First-principles data

compound  symmetry  case  functional  remark  result
TiAl$_{2}$  Cmmm, no. 65  V$_\text{Al}$ center, site of multiplicity 2 and symmetry mmm, lowest such form found, with the a axis shorter than b  PBEsol + dilute-defect thermodynamics  the same calculation in r2SCAN missed its lab check on diffusion in compounds  apparent activation energy of defect formation at 300 °C in the perfectly stoichiometric compound 1.77 eV; effective formation energy at 300 °C with 0.2 at.% excess Al 2.14 eV; effective formation energy at 300 °C with 0.2 at.% excess Ti 1.39 eV
AlCu  C2/m, no. 12  V$_\text{Al}$ center, site of multiplicity 4 and symmetry m, lowest such form found, cell with β = 125°  PBEsol + dilute-defect thermodynamics  the same calculation in r2SCAN missed its lab check on diffusion in compounds  apparent activation energy of defect formation at 300 °C in the perfectly stoichiometric compound 1.46 eV; effective formation energy at 300 °C with 0.2 at.% excess Al 1.75 eV; effective formation energy at 300 °C with 0.2 at.% excess Cu 1.26 eV
Al$_{2}$Pt  Fm$\bar{3}$m, no. 225  Pt$_\text{Al}$ center  RPBE + dilute-defect thermodynamics  not checked against measurements  apparent activation energy of defect formation at 300 °C in the perfectly stoichiometric compound 2.47 eV; effective formation energy at 300 °C with 0.2 at.% excess Al 3.65 eV; effective formation energy at 300 °C with 0.2 at.% excess Pt 1.61 eV
Al8Mo3  C2/m  Mo vacancy, site of multiplicity 4 and symmetry m, cell with β = 101°  PBEsol + dilute-defect thermodynamics  the same calculation in r2SCAN missed its lab check on diffusion in compounds  apparent activation energy of defect formation at 300 °C in the perfectly stoichiometric compound 2.01 eV; effective formation energy at 300 °C with 0.2 at.% excess Al 0.67 eV; effective formation energy at 300 °C with 0.2 at.% excess Mo 3.25 eV
Mo3Si  Pm-3n  interstitial Mo, in an open site, not as a dumbbell, lowest such form found  PBEsol + dilute-defect thermodynamics  not checked against measurements  apparent activation energy of defect formation at 300 °C in the perfectly stoichiometric compound 7.76 eV; effective formation energy at 300 °C with 0.2 at.% excess Mo 7.30 eV; effective formation energy at 300 °C with 0.2 at.% excess Si 8.21 eV
AlRu  Pm$\bar{3}$m, no. 221  V$_\text{Al}$ center  RPBE + dilute-defect thermodynamics  the same calculation in r2SCAN missed its lab check on diffusion in compounds; uses lower magnetic states in which it wasn't relaxed  apparent activation energy of defect formation at 300 °C in the perfectly stoichiometric compound 3.10 eV; effective formation energy at 300 °C with 0.2 at.% excess Al 3.63 eV; effective formation energy at 300 °C with 0.2 at.% excess Ru 2.57 eV
Al5W  P6322  Al vacancy, site of multiplicity 2 and symmetry 3.2, lowest such form found  r2SCAN + dilute-defect thermodynamics  this method missed its lab check on diffusion in compounds  apparent activation energy of defect formation at 300 °C in the perfectly stoichiometric compound 1.71 eV; effective formation energy at 300 °C with 0.2 at.% excess Al 1.95 eV; effective formation energy at 300 °C with 0.2 at.% excess W 1.41 eV
ZrSi$_{2}$  Cmcm, no. 63  V$_\text{Zr}$ center  PBEsol + dilute-defect thermodynamics  the same calculation in r2SCAN missed its lab check on diffusion in compounds  apparent activation energy of defect formation at 300 °C in the perfectly stoichiometric compound 1.26 eV; effective formation energy at 300 °C with 0.2 at.% excess Si 0.06 eV; effective formation energy at 300 °C with 0.2 at.% excess Zr 3.78 eV